{"compound": "vanadium gallium carbide (V4GaC3)", "space_group": "P63/mmc", "method": "r2SCAN meta-GGA", "Ga-site Vzz [×10²¹ V/m²]": -12.9, "η of the EFG at Ga": 0.00, "magnitude of the Ga quadrupole coupling constant [MHz]": 53.3, "highest NQR transition frequency for Ga [MHz]": 26.7}
{"compound": "yttrium vanadium boride (YVB4)", "space_group": "P6/mmm", "method": "r2SCAN meta-GGA", "Y-site Vzz [×10²¹ V/m²]": -2.43, "η of the EFG at Y": 0.00, "V-site Vzz [×10²¹ V/m²]": -0.96, "η of the EFG at V": 0.00, "magnitude of the V quadrupole coupling constant [MHz]": 1.21, "highest NQR transition frequency for V [MHz]": 0.259}
{"compound": "RbNaGeF6", "space_group": "P312", "method": "r2SCAN meta-GGA", "F-site Vzz [×10²¹ V/m²]": 13.2, "η of the EFG at F": 0.07}
{"compound": "rubidium potassium indium bromide (RbK2In3Br6)", "space_group": "C2/m", "method": "r2SCAN+rVV10", "Rb-site Vzz [×10²¹ V/m²]": 1.50, "η of the EFG at Rb": 0.79, "magnitude of the Rb quadrupole coupling constant [MHz]": 4.83, "highest NQR transition frequency for Rb [MHz]": 2.66, "K-site Vzz [×10²¹ V/m²]": -0.39, "η of the EFG at K": 0.15}